First-principles data

| Formula | Case | Method | Remark | ¹⁷O A_iso [MHz] | Anisotropic ¹⁷O hyperfine coupling constant b (A∥ = a + 2b) [MHz] | Quadrupolar coupling constant χ of oxygen-17 [MHz] | Electric field gradient asymmetry parameter | Spin-up minus spin-down electron count in the atom's Voronoi cell [electrons] | net s-electron spin within the atom's projector augmented-wave sphere [electrons] |
|---|---|---|---|---|---|---|---|---|---|
| m-HfO₂ | Cd_Hf center, charge -1, spin 1/2, about C1 symmetry, nucleus: O with 2 Hf at 1.98 to 2.04 Å and 1 Cd at 2.15 Å, 2.76 Å from the atom with the most spin | HSE06 | this charge is never the stable one | -11.7 | -6.93 | -1.59 | 0.53 | 0.039 | 0.002 |